Computed values

orthorhombic PtLaGe₂(031) surface (space group Immm, orthorhombic)
functional: r²SCAN
surface energy per unit area: 1.15 J/m^2

ZnAs (space group Pbca), (100) surface
functional: r²SCAN
surface energy per unit area: 0.56 J/m^2